Simulation summary

r²SCAN predicts that gallium on the silicon site (GaSi) (site 2 of 3) in monoclinic SiC (space group C2) (1 in 15) has a lattice parameter a of 4.294 Å, a length of lattice vector c of 2.944 Å and a relative change in mean atomic volume of 0.903 %.
GGA-PBEsol predicts that orthorhombic ZnSiAsP (space group I2_12_12_1) has a volume per atom of 20.0 Å3/atom.